Li2B4O7 (LB4) (I4_1cd) by LDA → bulk modulus 41 GPa
hexagonal close-packed elemental thallium by r²SCAN → bulk modulus 32 GPa [measured: bulk modulus = 35.9 GPa (298 K, isothermal)]